ZnBa2F6 (I4/mmm, no. 139) by r²SCAN -> crystal density 5.56 g/cm³, signed distance to the hull of all other phases (positive above) 4 meV atom⁻¹, crystal binding energy relative to isolated atoms 4.87 eV per atom
KSb3Te2 (P-3m1, no. 164), gap: HSE06, wavelength: 589, thickness: 30 by an independent-particle absorption spectrum (r²SCAN, shifted to HSE06's gap) -> computed absorption onset relative to the band gap 0.00 eV, real part of the complex refractive index at 589 nm 4.89, Δn at 589 nm 1.954
SrMg2Sb2 (P-3m1) by r²SCAN+rVV10 -> hole effective mass in the heaviest direction 0.51 mₑ, energy separation between the highest and second-highest valence bands at the VBM k-point 0.01 eV, smallest vertical gap to the next band up among states near the conduction band edge 1.14 eV, minimum VB1–VB2 splitting over states near the VBM 0.00 eV, energy separation between the CBM and the opposite-spin conduction band edge 0.00 eV, energy separation between the VBM and the opposite-spin valence band edge 0.00 eV
SnPbAu (R3m, no. 160) by r²SCAN -> volume per atom 28 Å³ per atom
Li3Pb4 (P4/mmm) by r²SCAN -> transparency bandwidth above the lowest plasmon energy 0.00 eV, width of the photon-energy interval showing hyperbolic behaviour 0.00 eV, CIELAB chroma 1, lightness index L* 98, CIELAB a* 0.00, color coordinate b* 1
PrO4N (Pcca, no. 54) by r²SCAN+rVV10 -> crystal density 4.87 g/cm³
MoLi2F5 (C2/m, no. 12) by r²SCAN+U -> computed E_gap 4.6 eV
Ti2O5C2N2 (Cm, no. 8) by r²SCAN+rVV10 -> volume per atom 13 Å³ per atom
TiCs2Se3 (Cmcm, no. 63) by HSE -> computed smallest valence-to-conduction band separation at the same k-point 1.75 eV
InPd6Sc (Fm-3m, no. 225) by r²SCAN -> volume per atom 16 Å³ per atom
PdAgRb3O4 (Cmcm, no. 63) by a learned potential, harmonic, on a structure that the potential relaxed and DFT didn't -> lowest zone-center optical phonon frequency (MLIP, imaginary shown as negative) 17 cm⁻¹, highest zone-centre mode wavenumber from an ML force field neglecting LO/TO splitting 614 cm⁻¹, lowest vibrational wavenumber among modes that double the unit cell (machine-learned force field, negative when imaginary) 17 cm⁻¹, MLIP minimum phonon frequency ω_min (negative if imaginary, otherwise 0) 0 cm⁻¹, highest phonon frequency from a machine-learned interatomic potential 634 cm⁻¹, MLIP-predicted mean phonon wavenumber 252 cm⁻¹
TlNaBr4 (I-42m, no. 121) by r²SCAN+rVV10 -> wavenumber of the softest optical phonon 33 cm⁻¹, maximum phonon frequency ω_max at Γ (with NAC) 213 cm⁻¹, ν(Na) for oscillation in unison with its own images 109 cm⁻¹